Computed values

| formula | case | method | remark | log10 of the equilibrium fractional coverage by the intact molecule, ignoring reactions (250 °C) |
|---|---|---|---|---|
| amorphous SiO2 with 4.1 OH/nm² | dimethylbis(methylcyclopentadienyl)hafnium adsorbed, 1.45 nm² cell, gas at 10 Pa | transition-state theory on rev-vdW-DF2//r²SCAN+rVV10 | not checked against measurements; one patch of a glass that a learned potential made; the slab has a lower form | -5.3 |